Within DFT (PBEsol), Nb2V3Ge (R-3m) is found to have an incompressibility of 197 GPa.
Within r2SCAN meta-GGA, MnFe (Pmmn) is found to have an incompressibility of 120 GPa.